Calculated properties

Calculations on Ba2CrFO3 [P4/nmm] with r²SCAN+U yield an average electron effective mass of 12.00 mₑ.
Calculations on Br2CdFRb [P21/m] with r²SCAN+rVV10 yield an average electron effective mass of 0.40 mₑ.
With r²SCAN+rVV10, we obtain for Cu3NaTe4Ti [P-43m] an average electron effective mass of 1.90 mₑ.
With r2SCAN, we obtain for Be2F8InNa [C2/m] an average electron effective mass of 0.89 mₑ.